Computed values

Mn3GaVSe8 (R3m) / r2SCAN / gain of a non-collinear order over the lowest collinear one 0.0 meV per magnetic atom / gain of a non-collinear order with the crystal held 0.0 meV per magnetic atom / gain of a non-coplanar order over the lowest flat or collinear one 0.0 meV per magnetic atom / gain of the lowest order found, collinear or not, over the try's own 40.6 meV per magnetic atom / net moment per magnetic atom with spins free to turn 3.25 μB / magnetisation with spins free to turn 0.52 T
Gd2ZrO5 (P21/c) / r2SCAN (remark: the magnetic order is undecided) / largest atomic moment 6.84 μB / magnetisation 0.00 T / lead of parallel spins over the best other order -2 meV per magnetic atom